GaAs (gallium arsenide) (F-43m), Mg_Ga at the Ga core of the 90° Shockley partial dislocation, Burgers vector 1/6⟨112⟩, line along ⟨110⟩, glide plane (111), core structure: glide set, with the double-period reconstruction, one defect per 16.0 Å of line
functional: dielectric-dependent r2SCAN hybrid on r2SCAN geometries
remark: the same calculation in r2SCAN missed its lab check in Si; includes the potential of a charged line, which depends on the cell
defect–dislocation binding energy at midgap EF, q = +1 at the core and q = -1 in the bulk, positive for attraction: 0.24 eV

GaN (gallium nitride) (P6_3mc), Si substituting for Ga at an a-type threading edge dislocation (TED), Burgers vector 1/3⟨11-20⟩, line along [0001], glide plane (1-100), core structure: 5/7 ring, one defect per 10.4 Å of line
functional: dielectric-dependent r2SCAN hybrid on r2SCAN geometries
remark: the same calculation in r2SCAN missed its lab check in Si
defect–dislocation interaction energy at defect charge q = +1, with attraction counted as positive: 1.00 eV

Si (silicon) (Fd-3m), 30° Shockley partial dislocation with an O interstitial, Burgers vector 1/6⟨112⟩, line along ⟨110⟩, glide plane (111), core structure: glide set, with its core atoms paired along the line, one defect per 15.4 Å of line
functional: HSE06 on r2SCAN geometries
remark: the same calculation in r2SCAN missed its lab check; may be wrong, to judge by measurements
defect–dislocation interaction energy at defect charge q = 0, with attraction counted as positive: 0.93 eV

Ru (ruthenium) (P6_3/mmc), oxygen interstitial at an ⟨a⟩ edge dislocation with {10-10} glide plane, Burgers vector b = 1/3⟨11-20⟩, dislocation line ∥ [0001], glide plane (1-100), defect spacing along the line 8.5 Å
functional: RPBE on PBEsol geometries
remark: the same calculation in r2SCAN missed its lab check in other metals
Eb to the dislocation, positive if attractive: 2.26 eV

SiC (P63mc), In on Si's site at the C core of the basal 30° Shockley partial, 4H polytype, Burgers vector 1/3⟨1-100⟩, line along ⟨11-20⟩, glide plane (0001), core structure: glide set, with its core atoms paired along the line, one defect per 12.3 Å of line
functional: HSE06 on r2SCAN geometries
remark: the same calculation in r2SCAN missed its lab check in Si
dislocation binding energy for a Fermi level 0.46 eV above the valence band maximum, positive if attractive: 1.49 eV
dislocation binding energy for a Fermi level 2.39 eV above the valence band maximum, positive if attractive: 0.92 eV

Ge (germanium) (Fd-3m), 30° Shockley partial dislocation with an Cu interstitial, Burgers vector 1/6⟨112⟩, line along ⟨110⟩, glide plane (111), core structure: glide set, with its core atoms paired along the line, one defect per 16.1 Å of line
functional: HSE06 on r2SCAN geometries
remark: the same calculation in r2SCAN missed its lab check in Si; an electronic state is unsure
defect–dislocation binding energy at midgap EF, q = -1 at the core and q = +1 in the bulk, positive for attraction: 0.54 eV
defect–dislocation interaction energy at defect charge q = +1, with attraction counted as positive: 0.40 eV

W (tungsten) (Im-3m), 1/2⟨111⟩ screw dislocation with an H interstitial, 1/2⟨111⟩ dislocation, line along ⟨111⟩, one defect every 8.2 Å along the dislocation
functional: DFT-PBEsol
remark: the same calculation in r2SCAN missed its lab check
Eb to the dislocation, positive if attractive: 0.52 eV

Rh (Fm-3m), Pd on Rh's site at the 1/2⟨110⟩ 60° dislocation, Burgers vector 1/2⟨110⟩, line along ⟨110⟩, glide plane (111), one defect per 8.0 Å of line
functional: RPBE on PBEsol geometries
remark: the same calculation in r2SCAN missed its lab check in other metals
Eb to the dislocation, positive if attractive: 0.22 eV

Mo (molybdenum) (Im-3m), substitutional Rh (Mo site) at the 1/2⟨111⟩ dislocation of screw character, 1/2⟨111⟩ dislocation, line along ⟨111⟩, one defect every 8.1 Å along the dislocation
functional: DFT-PBEsol
remark: the same calculation in r2SCAN missed its lab check in other metals
Eb to the dislocation, positive if attractive: 0.88 eV

GaP (gallium phosphide) (F-43m), Be_Ga at the perfect screw dislocation, Burgers vector 1/2⟨110⟩, line along ⟨110⟩, core structure: glide set, reconstructed with a double period, one defect per 15.4 Å of line
functional: HSE06 on r2SCAN geometries
remark: the same calculation in r2SCAN missed its lab check in Si
dislocation binding energy for a Fermi level 0.4 eV above the valence band maximum, positive if attractive: 1.13 eV
dislocation binding energy for a Fermi level 1.74 eV above the valence band maximum, positive if attractive: 0.10 eV

Ir (iridium) (Fm-3m), substitutional Cu on the Ir site at the 1/2⟨110⟩ 60° dislocation, 1/2⟨110⟩(111) slip system, dislocation line along ⟨110⟩, one defect every 8.1 Å along the dislocation
functional: r2SCAN on PBEsol geometries
remark: this method missed its lab check in other metals
Eb to the dislocation, positive if attractive: 0.59 eV